Task: estimate the TASK on r2SCAN geometries result for the F-43m SiGe host with aluminum incorporated at 3.7% of the silicon lattice positions (8.7×10²⁰ cm⁻³) (ordered alloy, periodic array of neutral dopants, at the undoped r2SCAN lattice, no spin-orbit coupling) (remark: not checked against measurements).
Answer: energy of the L valley above the CBM (undoped) 0.541 eV and L-valley energy relative to the conduction band edge (doped minus undoped) 0.012 eV

Q: What does r2SCAN give for the F-43m SiGe host with gallium incorporated at 3.12% of the silicon lattice positions (7.3×10²⁰ cm⁻³) (ordered alloy, periodic array of neutral dopants, at the undoped r2SCAN lattice, no spin-orbit coupling) (remark: not checked against measurements)?
A: The energy of the L valley above the CBM (undoped) is 0.421 eV and the L-valley energy relative to the conduction band edge (doped minus undoped) is 0.008 eV.

Task: estimate the LAK on r2SCAN geometries result for the F-43m GaAs host with carbon incorporated at 3.7% of the gallium lattice positions (8.1×10²⁰ cm⁻³) (periodic array of neutral dopants, at the undoped r2SCAN lattice, no spin-orbit coupling) (remark: not checked against measurements).
Answer: energy of the L valley above the CBM (undoped) 0.272 eV

Task: estimate the HSE06 on r2SCAN geometries result for the F-43m GaAs host with tin incorporated at 3.7% of the gallium lattice positions (8.1×10²⁰ cm⁻³) (periodic array of neutral dopants, at the undoped r2SCAN lattice, no spin-orbit coupling) (remark: not checked against measurements).
Answer: energy of the L valley above the CBM (undoped) 0.405 eV and L-valley energy relative to the conduction band edge (doped minus undoped) 0.007 eV